Calculated properties

compound  space group  system  theory  remark  result
CpH adsorbed on Si-terminated MnP-type RhSi(011) (axes b < a < c)  -  -  rev-vdW-DF2  this method missed its lab check on binding energies  harmonic free energy of adsorption at 10 Pa (200 °C) -0.34 eV; harmonic free energy of adsorption at 10 Pa (300 °C) -0.05 eV; harmonic free energy of adsorption at 10 Pa (400 °C) 0.23 eV
La₂Au  Pnma  geometry optimized at the r²SCAN level, axis convention b < a < c  DFT (r2SCAN)  -  mean Fermi velocity 3.38 ×10⁵ m/s
pristine p(2×2)-reconstructed Si(100) with buckled dimers  -  O atom (in C5O5W; bonded to C, and to Si of the surface) of reacted W(CO)6 (split into C5O5W (on Si) and CO (on Si)), surface coverage 0.85 nm⁻²  PBEsol ΔSCF on r2SCAN+rVV10 geometries  its lab check passed, but had no case like this; other products may be lower  core-level O 1s binding energy (from the vacuum level of the adsorbate-free surface, calibrated to one measured line) 538.56 eV
gas-phase dissociation SH(NEt2)⁺ → S(NEt2)⁺ + H  -  -  ωB97M-V//ωB97X-D3(BJ)  not checked against measurements  dissociation energy at 0 K 2.78 eV